First-principles data

Calculations on Pt on the Ag site in Ag2O (silver oxide) (No. 134) (biaxial ε∥ = -0.8% on (001), doping level 1/16) with mBJ (remark: doubtful) yield a total spin magnetic moment of the cell of 0.931 Bohr magnetons.
With DFT-PBEsol, we obtain for Sb substituting for Sn in CsRbSnI6 (F-43m) (1 in 4) (remark: doubtful: the moment doesn't fit the electron count, so bands are partly filled on this k-mesh) a total spin magnetic moment of the cell of 0.575 Bohr magnetons and a max. atomic spin moment ms of 0.060 Bohr magnetons.
With DFT-PBE, we obtain for the neutral Rb self-interstitial in rock-salt rubidium chloride (No. 225) (32-atom supercell) (remark: doubtful: the moment doesn't fit the electron count, so bands are partly filled on this k-mesh) a total spin magnetic moment of the cell of 0.734 Bohr magnetons and a max. atomic spin moment ms of 0.009 Bohr magnetons.
With DFT (LDA), we obtain for a neutral vacant Sb site (next to 4 In) in ordered In0.6Ga0.4As0.6Sb0.4 (No. 8) (30-atom supercell) (remark: doubtful) a total spin magnetic moment of the cell of 0.000 Bohr magnetons and a max. atomic spin moment ms of 0.000 Bohr magnetons.
Calculations on P substituting for O (site 1 of 6) in LaGd3O6 (Pm) (1 in 18) with DFT-r2SCAN yield a total spin magnetic moment of the cell of 64 Bohr magnetons and a max. atomic spin moment ms of 6.867 Bohr magnetons.
With DFT-r2SCAN, we obtain for a neutral vacant C site (4-fold site) in Al6C3N2 (No. 166) (33-atom supercell) (remark: doubtful) a total spin magnetic moment of the cell of 0.375 Bohr magnetons and a max. atomic spin moment ms of 0.054 Bohr magnetons.
Calculations on Mn on the Sn site (next to 2 Ge and 2 Si) in ordered Sn0.1875Si0.1875Ge0.625 (No. 44) (1 in every 6 substituted) with DFT (LDA) (remark: doubtful: the moment doesn't fit the electron count, so bands are partly filled on this k-mesh) yield a total spin magnetic moment of the cell of 3.427 Bohr magnetons and a max. atomic spin moment ms of 3.692 Bohr magnetons.
With DFT-PBE, we obtain for Ta on the Hf site (site 2 of 2) in ordered Hf0.75Zr0.25O2 (No. 25) (1 in every 6 substituted) a total spin magnetic moment of the cell of 0.978 Bohr magnetons and a max. atomic spin moment ms of 0.652 Bohr magnetons.
With revPBE, we obtain for C on the N site (site 1 of 3) in Ga4Al2N3P3 (No. 156) (11.1% C doping) (remark: doubtful) a total spin magnetic moment of the cell of 0.001 Bohr magnetons and a max. atomic spin moment ms of 0.000 Bohr magnetons.
With DFT-PBE, we obtain for Fe on the Mn site in cubic perovskite potassium manganese fluoride (No. 221) (1 in every 8 substituted) a total spin magnetic moment of the cell of 1 Bohr magnetons and a max. atomic spin moment ms of 4.473 Bohr magnetons.
Calculations on the neutral N self-interstitial in Ge2SiN4 (No. 9) (28-atom supercell) with DFT-PBE yield a total spin magnetic moment of the cell of 1 Bohr magnetons.
With DFT-r2SCAN, we obtain for a neutral Sc vacancy in Sc3InN4 (Pm-3m) (32-atom cell) (remark: doubtful: the moment doesn't fit the electron count, so bands are partly filled on this k-mesh) a total spin magnetic moment of the cell of 2.112 Bohr magnetons and a max. atomic spin moment ms of 0.212 Bohr magnetons.
With DFT-HSE06, we obtain for a neutral As-on-Cr antisite defect in LaCrAsS (No. 129) (32-atom supercell) a total spin magnetic moment of the cell of 5.356 Bohr magnetons and a max. atomic spin moment ms of 3.438 Bohr magnetons.
Calculations on a neutral vacant Ti site in ordered inverse spinel zinc orthotitanate (28-atom supercell) with DFT-r2SCAN yield a total spin magnetic moment of the cell of 4 Bohr magnetons and a max. atomic spin moment ms of 0.640 Bohr magnetons.
Calculations on Pb on the Ga site (site 3 of 3) in Mg2ScGa3O8 (magnesium scandium gallium oxide) (No. 8) (1 in every 6 substituted) with DFT-PBE (remark: doubtful) yield a total spin magnetic moment of the cell of 0.095 Bohr magnetons and a max. atomic spin moment ms of 0.021 Bohr magnetons.
With r2SCAN+rVV10, we obtain for a neutral vacant Co site in half-Heusler titanium cobalt antimonide (24-atom supercell) a total spin magnetic moment of the cell of 1 Bohr magnetons and a max. atomic spin moment ms of 0.264 Bohr magnetons.
With PBE+D3, we obtain for Bi substituting for Pb in 4H-PbI2 (P63mc) (1 in 8) (remark: doubtful: the moment doesn't fit the electron count, so bands are partly filled on this k-mesh) a total spin magnetic moment of the cell of 0.556 Bohr magnetons and a max. atomic spin moment ms of 0.267 Bohr magnetons.
With HSEsol, we obtain for a neutral vacant P site (site 1 of 3) in In3P2As (No. 21) (24-atom supercell) (remark: doubtful) a total spin magnetic moment of the cell of 0.500 Bohr magnetons and a max. atomic spin moment ms of 0.056 Bohr magnetons.
Calculations on N substituting for O (site 1 of 3) in Ti3SnO8 (Immm) (12.5% N) with LDA+U yield a total spin magnetic moment of the cell of 0.992 Bohr magnetons and a max. atomic spin moment ms of 0.522 Bohr magnetons.
With PBE+D3(BJ), we obtain for Ge on the In site (site 1 of 2) in gamma-indium monoselenide (1 in every 14 substituted) (remark: doubtful) a total spin magnetic moment of the cell of 0.407 Bohr magnetons and a max. atomic spin moment ms of 0.047 Bohr magnetons.
With DFT-PBE, we obtain for Sb on the Se site in Mg2SnZn3S3Se3 (No. 157) (1 in every 9 substituted) (remark: doubtful: the moment doesn't fit the electron count, so bands are partly filled on this k-mesh) a total spin magnetic moment of the cell of 0.750 Bohr magnetons and a max. atomic spin moment ms of 0.119 Bohr magnetons.
Calculations on a neutral vacant Sb site in Li6SbBi (No. 166) (in-plane biaxial strain of -0.5%, (0001) orientation (pseudocubic {111}), 32-atom simulation cell) with PBE+D3 (remark: doubtful: the moment doesn't fit the electron count, so bands are partly filled on this k-mesh) yield a total spin magnetic moment of the cell of 0.777 Bohr magnetons and a max. atomic spin moment ms of 0.079 Bohr magnetons.
Calculations on a neutral vacant Zn site (site 5 of 5) in MgZn5O6 (magnesium zinc oxide) (No. 8) (36-atom supercell) with DFT-PBE (remark: doubtful: the moment doesn't fit the electron count, so bands are partly filled on this k-mesh) yield a total spin magnetic moment of the cell of 1.853 Bohr magnetons and a max. atomic spin moment ms of 0.225 Bohr magnetons.
Calculations on a neutral Al vacancy (site 4 of 4) in InGaAl4N6 (Cm) (36-atom cell) with revTPSS yield a total spin magnetic moment of the cell of 3 Bohr magnetons and a max. atomic spin moment ms of 0.441 Bohr magnetons.